Al3Cu7La2 (P2/m, #10) by r2SCAN meta-GGA -> mean Bader charge (La) 1.41 e, mean Bader charge (Cu) -0.73 e, mean Bader charge (Al) 0.77 e
C12H12CoN10O10S2 (P-1, #2) by r²SCAN+rVV10 -> calculated band gap 1.65 eV